Calculated properties

Task: estimate the harmonic transition-state theory on rev-vdW-DF2 result for MoF* → Mo* + F* on Mo(110) (remark: this method missed its lab check on barriers).
Answer: log10 of the forward rate constant in s⁻¹ (200 °C) 6.5, log10 of the forward rate constant in s⁻¹ (300 °C) 7.6, log10 of the forward rate constant in s⁻¹ (400 °C) 8.3 and log10 of the backward rate constant in s⁻¹ (300 °C, per site at unit coverages) 9.4

Task: estimate the harmonic transition-state theory on r²SCAN+rVV10//rev-vdW-DF2 result for the reaction Ru(acac)3* → Ru(CH3C(O)CHC(CH2)O)(acac)2* + H* on Ru(0001) precovered with 1.3 acac per nm² (1.59 nm² cell, acac: acetylacetonate) (remark: the same calculation in rev-vdW-DF2 missed its lab check on clean surfaces' barriers; may be too fast, as any rise to the separated fragments isn't counted).
Answer: log10 of the forward rate constant in s⁻¹ (200 °C) 12.4, log10 of the forward rate constant in s⁻¹ (300 °C) 12.4 and log10 of the forward rate constant in s⁻¹ (400 °C) 12.5